1. Pd2Ag7 (10-10) (space group P-31m), 17.0 Å film: HSE06 average DOS within approximately ±0.2 eV of the Fermi level 0.230 states/eV per atom
2. Fe8Al2Si (space group C2/m), (001) surface, 5.3 Å film: N12 average DOS within approximately ±0.2 eV of the Fermi level 0.938 states/eV per atom, near-E_F spin polarization -40.37 %, largest atomic spin magnetic moment 2.563 μB
3. La3Y2Au3 (001) (space group Immm), 10.9 Å film: PBEsol average DOS within approximately ±0.2 eV of the Fermi level 1.435 states/eV per atom
4. VHf3NbC5 (010) (space group Imm2), 9.0 Å film: rev-vdW-DF2 average DOS within approximately ±0.2 eV of the Fermi level 0.229 states/eV per atom